We ran rev-vdW-DF2 on HfSSe (P3m1) (-0.75% [1-100] uniaxial strain) (remark: without LO-TO splitting) and found that its top zone-centre optical mode is 303 cm-1.